Crystal  Space group  Case  Functional  Remark  Result
Cu2SiO3  Imm2, #44  (051) surface plane, CuO-terminated, with a half layer of O and Si beneath, from the bulk band edges  DFT (r2SCAN)  -  electron affinity (EA) 4.92 eV
CdZn4Te4Se  Imm2, #44  vanadium at the Zn position, Wyckoff position 4d (0, 0.4, 0.03), growth conditions most favorable for the defect  r²SCAN+rVV10 with HSE06 band edges  -  formation energy E_f of the defect with charge +2 for a Fermi level at the top of the valence band 1.07 eV; formation energy E_f of the defect with charge +1 for a Fermi level at the top of the valence band 0.45 eV; formation energy E_f of the defect with charge 0 for a Fermi level at the top of the valence band 1.31 eV; formation energy E_f of the defect with charge -1 for a Fermi level at the top of the valence band 3.51 eV; formation energy E_f of the defect with charge -2 for a Fermi level at the top of the valence band 5.98 eV
BaPd2Se4  P2_1/m, #11  (010) surface plane, terminated by a half layer of PdSe2, with BaPdSe2 beneath, from the bulk band edges  r²SCAN+rVV10  -  electron affinity (EA) 4.75 eV
SrHf0.125Sn0.875O3  I4/mcm  random alloy  DFT (r2SCAN)  The cell didn't keep the structure that is given, since the atoms of one kind of site moved 0.32 Å together, so its values are those of a distorted form  mixing energy -6.7 meV per atom; regular solution parameter Ω -0.305 eV per shared site; ρ_calc 6.53 g/cc; excess volume relative to Vegard's law 0.1 %
Ba3Gd4O9  R32, #155  (0001) surface plane, Gd-terminated, with 3 O beneath, from the bulk band edges  DFT (r2SCAN)  -  electron affinity (EA) -1.38 eV
Hf3Ti3NiSb2  P-62m, #189  (11-20) surface plane, Ti-terminated, with 2 Hf beneath  DFT (r2SCAN)  -  work function Φ 3.68 eV
CaAl2Te4  P4/nbm  La on Ca's site, in the growth that favours it most  r²SCAN+rVV10 with HSE06 band edges  further charges may be stable  formation energy E_f of the defect with charge +1 for a Fermi level at the top of the valence band -1.22 eV; formation energy E_f of the defect with charge 0 for a Fermi level at the top of the valence band 0.73 eV
RhSbAs  P2_1/c, #14  N at the As position, defect formation energy minimized over growth conditions  r²SCAN with HSE06 band edges  -  formation energy for EF in the middle of the band gap 3.50 eV
RbBi5Te8  C2/m  Bi vacancy, site 4i at 0.2 0 0.85  r²SCAN+rVV10 with HSE06 band edges  further charges may be stable  charge-state transition level (3+/+) referenced to the VBM 0.15 eV; charge-state transition level (3+/+) under the CBM 1.03 eV; charge-state transition level (+/-) referenced to the VBM 0.45 eV; charge-state transition level (+/-) under the CBM 0.73 eV; charge-state transition level (-/3-) referenced to the VBM 0.49 eV; charge-state transition level (-/3-) under the CBM 0.69 eV
BaAu2SnS4  C222_1, #20  Au vacancy  r²SCAN+rVV10 with HSE06 band edges  further charges may be stable  unpaired-electron count n_unp at a net charge of 0 1; unpaired-electron count n_unp at a net charge of -1 0.00
Ba2Ag2CoO2Se2  I4/mmm, #139  (103) surface plane, terminated by a half layer of OSe2, with BaAg beneath  DFT (r2SCAN)  -  atom-projected moment m of the Co atoms closest to the surface 2.19 μ_B
double perovskite Ca2FeSbO6  -  (010) surface plane, terminated by 2 O, with Ca beneath, from the bulk band edges  r²SCAN+U  -  E_vac − E_VBM 6.73 eV
RbIO4  I4_1/a, #88  O vacancy  r²SCAN with HSE06 band edges  further charges may be stable  unpaired-electron count n_unp at a net charge of +1 1; unpaired-electron count n_unp at a net charge of 0 0.00
orthorhombic SrCuO2  -  (001) surface plane, SrCuO2-terminated, with SrCuO2 beneath, from the bulk band edges  hybrid DFT (HSE06)  -  electron affinity (EA) 1.28 eV
rock-salt MgS  Fm-3m, #225  -  r²SCAN with HSE06 band edges  -  p-type doping limit above the VBM -0.02 eV; n-type pinning energy below the conduction band minimum 0.07 eV
PbSe3  P2_1/m, #11  (100) surface plane, Se-terminated, with Se and Pb beneath  r²SCAN+rVV10  -  Δz of surface Se (positive away from the slab center) 0.02 angstrom